Computed values

[r²SCAN] amorphous InGaZnO4, Zn atom (neighbours O at 1.99, 2.01 and 2.01 Å; nearest metal Zn at 2.65 Å; 1.86 Å from the defect) with the most spin in its sphere at an O vacancy (charge +1; the missing O was bonded to 1 Ga and 3 Zn; nearest metals Zn at 1.8 Å, Zn at 1.9 Å, Zn at 2.6 Å, Ga at 3.0 Å and In at 3.4 Å) (remark: a learned potential made the glass; this form is never the stable one in HSE06): net s spin on the atom (in its PAW sphere) = 0.079 electrons, net p spin on the atom (in its PAW sphere) = 0.061 electrons, net d spin on the atom (in its PAW sphere) = -0.004 electrons
[HSE06 on r2SCAN geometries] amorphous In-Ga-Zn oxide (In:Ga:Zn = 3:1:2), In atom (neighbours O at 2.09, 2.10, 2.13, 2.14 and 2.15 Å; nearest metal Ga at 3.30 Å; 5.22 Å from the defect) at an O vacancy (charge +1; the missing O was bonded to 1 In, 1 Ga and 2 Zn; nearest metals Zn at 2.1 Å, Zn at 2.1 Å, In at 2.5 Å, Ga at 2.9 Å and Ga at 3.2 Å) (remark: a learned potential made the glass; it may ionize in a larger cell; this form is never the stable one in HSE06): net s spin on the atom (in its PAW sphere) = 0.006 electrons, net p spin on the atom (in its PAW sphere) = 0.001 electrons, net d spin on the atom (in its PAW sphere) = 0.001 electrons
[HSE06 on r2SCAN geometries] amorphous phase of In-Ga-Zn-O with 1:3:2 cation stoichiometry, O atom (neighbours Ga at 1.81 Å (which has 4 O), Ga at 1.84 Å (4 O), Zn at 1.97 Å (4 O); 2.55 Å from the defect) at interstitial H (charge 0; as H on metal; nearest metals Zn at 1.7 Å, Ga at 2.8 Å, Ga at 2.8 Å, Zn at 3.0 Å and Zn at 3.1 Å) (remark: a learned potential made the glass; the structure isn't a minimum in HSE06; this form is never the stable one in HSE06): net s spin on the atom (in its PAW sphere) = 0.007 electrons, net p spin on the atom (in its PAW sphere) = 0.044 electrons
[LAK on r2SCAN geometries] amorphous In-Ga-Zn oxide (In:Ga:Zn = 1:2:1), Zn atom (neighbours O at 1.91, 1.97, 2.05 and 2.12 Å; nearest metal In at 3.04 Å; 2.04 Å from the defect) at an O vacancy (charge +1; the missing O was bonded to 2 Ga and 1 Zn; nearest metals Ga at 1.7 Å, Zn at 2.0 Å, Ga at 2.6 Å, Zn at 3.4 Å and Ga at 3.5 Å) (remark: a learned potential made the glass; this form is never the stable one in HSE06): net s spin on the atom (in its PAW sphere) = 0.000 electrons, net p spin on the atom (in its PAW sphere) = 0.005 electrons, net d spin on the atom (in its PAW sphere) = 0.015 electrons
[HSE06 on r2SCAN geometries] amorphous phase of In-Ga-Zn-O with 1:1:2 cation stoichiometry, O atom (neighbours Zn at 1.90 Å (which has 4 O), Zn at 1.96 Å (4 O), In at 2.10 Å (5 O), Zn at 2.13 Å (4 O); 2.4 Å from the defect) at interstitial H (charge 0; as H on metal; nearest metals Zn at 1.7 Å, In at 2.2 Å, Zn at 2.4 Å, Zn at 2.6 Å and Zn at 3.2 Å) (remark: a learned potential made the glass; the structure isn't a minimum in HSE06; this form is never the stable one in HSE06): net s spin on the atom (in its PAW sphere) = 0.006 electrons, net p spin on the atom (in its PAW sphere) = 0.104 electrons
[HSE06 on r2SCAN geometries] amorphous phase of In-Ga-Zn-O with 4:1:1 cation stoichiometry, In atom (neighbours O at 2.13, 2.17, 2.17, 2.22, 2.24 and 2.38 Å; nearest metal Zn at 2.80 Å; 3.72 Å from the defect) at an O vacancy holding one H (charge 0; as H on metal; the missing O was bonded to 3 In and 1 Zn; nearest metals Zn at 1.6 Å, In at 2.1 Å, In at 2.2 Å, In at 3.6 Å and In at 3.6 Å) (remark: a learned potential made the glass; this form is never the stable one in HSE06): net s spin on the atom (in its PAW sphere) = 0.002 electrons, net p spin on the atom (in its PAW sphere) = 0.002 electrons, net d spin on the atom (in its PAW sphere) = 0.001 electrons
[r²SCAN] amorphous phase of In-Ga-Zn-O with 5:1:3 cation stoichiometry, Zn atom (neighbours O at 1.96, 1.96 and 2.01 Å; nearest metal Zn at 2.65 Å; 1.84 Å from the defect) with the most spin in its sphere at an O vacancy (charge +1; the missing O was bonded to 3 In and 1 Zn; nearest metals Zn at 1.8 Å, In at 2.1 Å, In at 2.2 Å, In at 2.8 Å and Zn at 3.0 Å) (remark: a learned potential made the glass; it may ionize in a larger cell; this form is never the stable one in HSE06): net s spin on the atom (in its PAW sphere) = 0.052 electrons, net p spin on the atom (in its PAW sphere) = 0.040 electrons, net d spin on the atom (in its PAW sphere) = 0.002 electrons
[LAK on r2SCAN geometries] amorphous In-Zn mixed oxide with a molar In-to-Zn ratio of 1:2, H atom (neighbours Zn at 1.62 Å (which has 3 O), Zn at 1.64 Å (3 O); nearest O at 2.60 and 2.81 Å) at an O vacancy holding one H (charge 0; as H on metal; the missing O was bonded to 3 Zn; nearest metals Zn at 1.6 Å, Zn at 1.7 Å, Zn at 2.8 Å, Zn at 3.1 Å and In at 3.2 Å) (remark: a learned potential made the glass; this form is never the stable one in HSE06): net s spin on the atom (in its PAW sphere) = 0.002 electrons
[HSE06 on r2SCAN geometries] amorphous Ga-Zn oxide (Ga:Zn = 1:1), Zn atom (neighbours O at 1.93, 1.97 and 1.99 Å; H at 1.80 Å; nearest metal Zn at 2.98 Å; 1.8 Å from the defect) at an O vacancy holding two H (charge +1; as two H on metals; the missing O was bonded to 2 Ga and 1 Zn; nearest metals Ga at 2.0 Å, Zn at 2.0 Å, Ga at 2.4 Å, Zn at 3.1 Å and Ga at 3.2 Å) (remark: a learned potential made the glass; the structure isn't a minimum in HSE06; this form is never the stable one in HSE06): net s spin on the atom (in its PAW sphere) = 0.029 electrons, net p spin on the atom (in its PAW sphere) = 0.035 electrons, net d spin on the atom (in its PAW sphere) = 0.017 electrons
[LAK on r2SCAN geometries] amorphous In-Ga-Zn oxide (In:Ga:Zn = 2:1:1), In atom (neighbours O at 2.04, 2.14, 2.15, 2.33 and 2.38 Å; nearest metal Ga at 3.22 Å; 4.68 Å from the defect) at interstitial H (charge 0; as H on metal; nearest metals In at 1.9 Å, Ga at 2.5 Å, In at 3.0 Å, Zn at 3.2 Å and In at 3.3 Å) (remark: a learned potential made the glass; the structure isn't a minimum in HSE06; this form is never the stable one in HSE06): net s spin on the atom (in its PAW sphere) = -0.002 electrons, net p spin on the atom (in its PAW sphere) = -0.001 electrons, net d spin on the atom (in its PAW sphere) = 0.001 electrons
[HSE06 on r2SCAN geometries] amorphous In-Zn oxide (In:Zn = 1:3), O atom (neighbours Zn at 1.96 Å (which has 3 O), In at 2.12 Å (5 O), Zn at 2.20 Å (4 O), In at 2.24 Å (6 O); 2.62 Å from the defect) at an O vacancy (charge +1; the missing O was bonded to 4 Zn; nearest metals Zn at 1.7 Å, Zn at 2.0 Å, Zn at 2.4 Å, Zn at 2.5 Å and Zn at 3.4 Å) (remark: a learned potential made the glass; this form is never the stable one in HSE06): net s spin on the atom (in its PAW sphere) = 0.007 electrons, net p spin on the atom (in its PAW sphere) = 0.031 electrons
[LAK on r2SCAN geometries] amorphous phase of In-Ga-Zn-O with 1:3:6 cation stoichiometry, O atom (neighbours Ga at 1.89 Å (which has 4 O), Zn at 1.96 Å (4 O), Zn at 2.00 Å (4 O), Zn at 2.14 Å (4 O); 2.67 Å from the defect) at an O vacancy (charge +1; the missing O was bonded to 4 Zn; nearest metals Zn at 1.9 Å, Zn at 2.0 Å, Zn at 2.3 Å, Zn at 2.5 Å and Zn at 2.6 Å) (remark: a learned potential made the glass; it may ionize in a larger cell; this form is never the stable one in HSE06): net s spin on the atom (in its PAW sphere) = 0.006 electrons, net p spin on the atom (in its PAW sphere) = 0.030 electrons
[HSE06 on r2SCAN geometries] amorphous Ga-Zn mixed oxide with a molar Ga-to-Zn ratio of 5:1, Ga atom (neighbours O at 1.81, 1.85, 1.91 and 1.98 Å; nearest metal Zn at 2.95 Å; 2.09 Å from the defect) at an O vacancy (charge +1; the missing O was bonded to 2 Ga and 1 Zn; nearest metals Ga at 1.8 Å, Ga at 2.1 Å, Zn at 2.4 Å, Ga at 2.8 Å and Ga at 3.2 Å) (remark: a learned potential made the glass; this form is never the stable one in HSE06): net s spin on the atom (in its PAW sphere) = 0.008 electrons, net p spin on the atom (in its PAW sphere) = 0.006 electrons, net d spin on the atom (in its PAW sphere) = 0.004 electrons
[HSE06 on r2SCAN geometries] amorphous Ga2O3, Ga atom (neighbours O at 1.88, 1.88, 1.96 and 2.34 Å; H at 1.55 Å; nearest metal Ga at 2.99 Å; 1.55 Å from the defect) at an O vacancy holding one H (charge 0; as H on metal; the missing O was bonded to 3 Ga; nearest metals Ga at 1.7 Å, Ga at 1.9 Å, Ga at 2.5 Å, Ga at 3.3 Å and Ga at 3.3 Å) (remark: a learned potential made the glass; this form is never the stable one in HSE06): net s spin on the atom (in its PAW sphere) = 0.016 electrons, net p spin on the atom (in its PAW sphere) = 0.016 electrons, net d spin on the atom (in its PAW sphere) = 0.007 electrons
[HSE06 on r2SCAN geometries] amorphous In-Ga-Zn oxide (In:Ga:Zn = 3:1:1), Ga atom (neighbours O at 1.83, 1.83 and 1.92 Å; nearest metal In at 3.05 Å; 1.63 Å from the defect) with the most spin in its sphere at an O vacancy (charge +1; the missing O was bonded to 2 In, 1 Ga and 1 Zn; nearest metals Ga at 1.6 Å, In at 2.2 Å, In at 2.3 Å, Zn at 2.6 Å and Ga at 3.2 Å) (remark: a learned potential made the glass; the structure isn't a minimum in HSE06; it may ionize in a larger cell; this form is never the stable one in HSE06): net s spin on the atom (in its PAW sphere) = 0.115 electrons, net p spin on the atom (in its PAW sphere) = 0.101 electrons, net d spin on the atom (in its PAW sphere) = 0.005 electrons
[LAK on r2SCAN geometries] amorphous phase of In-Ga-Zn-O with 2:3:1 cation stoichiometry, H atom (no metal; nearest O at 2.27 and 2.44 Å; H at 0.748 Å) at an O vacancy holding two H (charge +1; as H2; the missing O was bonded to 1 In, 2 Ga and 1 Zn; nearest metals Ga at 2.1 Å, Ga at 2.3 Å, In at 2.4 Å, Zn at 2.8 Å and Ga at 3.4 Å) (remark: a learned potential made the glass; this form is never the stable one in HSE06): net s spin on the atom (in its PAW sphere) = 0.005 electrons
[r²SCAN] amorphous Ga-Zn oxide (Ga:Zn = 1:5), H atom (neighbours Zn at 1.71 Å (which has 4 O), Zn at 1.75 Å (3 O); nearest O at 2.42 and 2.52 Å) at interstitial H (charge 0; as H on metal; nearest metals Zn at 1.7 Å, Zn at 1.7 Å, Zn at 2.4 Å, Ga at 3.0 Å and Ga at 3.3 Å) (remark: a learned potential made the glass; this form is never the stable one in HSE06): net s spin on the atom (in its PAW sphere) = 0.145 electrons
[HSE06 on r2SCAN geometries] amorphous In-Ga oxide (In:Ga = 3:1), O atom (neighbours Ga at 1.84 Å (which has 3 O), Ga at 1.91 Å (4 O), In at 2.27 Å (6 O); 2.16 Å from the defect) at an O vacancy (charge +1; the missing O was bonded to 1 In and 2 Ga; nearest metals Ga at 1.7 Å, Ga at 2.2 Å, In at 2.2 Å, In at 3.2 Å and Ga at 3.2 Å) (remark: a learned potential made the glass; this form is never the stable one in HSE06): net s spin on the atom (in its PAW sphere) = 0.006 electrons, net p spin on the atom (in its PAW sphere) = 0.060 electrons
[LAK on r2SCAN geometries] amorphous Ga-Zn mixed oxide with a molar Ga-to-Zn ratio of 2:1, Ga atom (neighbours O at 1.86, 1.86, 1.89 and 1.99 Å; nearest metal Ga at 3.05 Å; 3.23 Å from the defect) at an O vacancy (charge +1; the missing O was bonded to 3 Ga; nearest metals Ga at 1.6 Å, Ga at 1.9 Å, Ga at 2.1 Å, Zn at 3.2 Å and Ga at 3.2 Å) (remark: a learned potential made the glass; this form is never the stable one in HSE06): net s spin on the atom (in its PAW sphere) = 0.003 electrons, net p spin on the atom (in its PAW sphere) = 0.003 electrons, net d spin on the atom (in its PAW sphere) = 0.001 electrons
[LAK on r2SCAN geometries] amorphous phase of In-Ga-Zn-O with 1:4:1 cation stoichiometry, H atom (neighbours Zn at 1.77 Å (which has 5 O); nearest O at 2.33 and 2.33 Å; H at 2.25 Å) with the most spin in its sphere at an O vacancy holding two H (charge +1; as two H on metals; the missing O was bonded to 3 Ga and 1 Zn; nearest metals Ga at 1.8 Å, Ga at 2.0 Å, Ga at 2.4 Å, Zn at 2.5 Å and Ga at 3.5 Å) (remark: a learned potential made the glass; the structure isn't a minimum in HSE06; this form is never the stable one in HSE06): net s spin on the atom (in its PAW sphere) = 0.278 electrons
[HSE06 on r2SCAN geometries] amorphous phase of In-Ga-Zn-O with 2:1:3 cation stoichiometry, O atom (neighbours Ga at 1.97 Å (which has 4 O), Zn at 1.98 Å (3 O), Zn at 1.98 Å (4 O), Zn at 2.06 Å (4 O); 2.48 Å from the defect) at an O vacancy (charge +1; the missing O was bonded to 2 In, 1 Ga and 1 Zn; nearest metals In at 1.9 Å, Zn at 2.2 Å, Ga at 2.3 Å, In at 2.8 Å and Zn at 3.7 Å) (remark: a learned potential made the glass; this form is never the stable one in HSE06): net s spin on the atom (in its PAW sphere) = 0.005 electrons, net p spin on the atom (in its PAW sphere) = 0.041 electrons
[r²SCAN] amorphous In-Ga oxide (In:Ga = 1:5), O atom (neighbours Ga at 1.81 Å (which has 3 O), In at 2.09 Å (6 O), In at 2.20 Å (6 O); 3.06 Å from the defect) at an O vacancy (charge +1; the missing O was bonded to 1 In and 2 Ga; nearest metals Ga at 1.6 Å, Ga at 1.7 Å, In at 2.6 Å, Ga at 3.3 Å and In at 3.7 Å) (remark: a learned potential made the glass; this form is never the stable one in HSE06): net s spin on the atom (in its PAW sphere) = 0.003 electrons, net p spin on the atom (in its PAW sphere) = 0.045 electrons
[LAK on r2SCAN geometries] amorphous In-Zn mixed oxide with a molar In-to-Zn ratio of 1:5, Zn atom (neighbours O at 1.93, 1.96, 2.16 and 2.18 Å; H at 1.64 Å; nearest metal Zn at 2.83 Å; 1.64 Å from the defect) at interstitial H (charge 0; as H on metal; nearest metals Zn at 1.6 Å, Zn at 1.8 Å, In at 2.7 Å, Zn at 2.9 Å and Zn at 2.9 Å) (remark: a learned potential made the glass; the structure isn't a minimum in HSE06; this form is never the stable one in HSE06): net s spin on the atom (in its PAW sphere) = -0.001 electrons, net p spin on the atom (in its PAW sphere) = 0.002 electrons, net d spin on the atom (in its PAW sphere) = 0.073 electrons
[r²SCAN] amorphous In-Zn mixed oxide with a molar In-to-Zn ratio of 1:1, In atom (neighbours O at 2.04, 2.05, 2.06 and 2.20 Å; nearest metal In at 3.05 Å; 2.26 Å from the defect) at an O vacancy (charge +1; the missing O was bonded to 4 In; nearest metals In at 2.1 Å, In at 2.3 Å, In at 2.4 Å, In at 2.4 Å and Zn at 3.3 Å) (remark: a learned potential made the glass; it may ionize in a larger cell; this form is never the stable one in HSE06): net s spin on the atom (in its PAW sphere) = 0.018 electrons, net p spin on the atom (in its PAW sphere) = 0.014 electrons, net d spin on the atom (in its PAW sphere) = 0.006 electrons